Calculated properties

With r2SCAN+U+rVV10, we obtain for Br$_{2}$CoF$_{2}$Tl$_{2}$ in C2/m a nearest neighbours (Co–F) of 1.97 Å, a nearest neighbours (Tl–F) of 2.62 Å and a nearest neighbours (Co–Br) of 2.66 Å.
With HSE06 hybrid DFT, we obtain for the (21$\bar{3}$0) facet of octalithium silicate (Li$_{8}$SiO$_{6}$) in P6$_{3}$cm (LiO (out of Li$_{2}$O) termination above LiO (out of Li$_{2}$O), Li (out of Li$_{2}$O), Li$_{3}$O$_{3}$, Li (out of Li$_{2}$O) and Li, from the bulk band edges) an electron affinity of -0.5 eV.
With r2SCAN+rVV10 with HSE06 band edges, we obtain for $\mathrm{I_{Se}}$ in As$_{2}$CsSe$_{3}$ in Pnma (site 4c at 0.09 0.25 0.59) a zero phonon line (hole capture at charge 0) of 1.21 eV, a relaxation energy (hole capture at charge 0) of 0.40 eV, a mean phonon energy (hole capture at charge 0) of 14 meV, a lower bound on the Huang Rhys factor (hole capture at charge 0) of 29.5, a classical barrier to nonradiative capture (hole capture at charge 0) of 0.41 eV and an emission peak if radiative (hole capture at charge 0) of 0.81 eV.
Calculations on Pb on Bi's site in Bi6TeO12 in R-3 (in the growth that favours it most) with r2SCAN+rVV10 with HSE06 band edges (remark: further charges may be stable) yield a formation energy with Fermi level at valence band top (charge +1) of -0.22 eV and a formation energy with Fermi level at valence band top (charge -1) of 1.99 eV.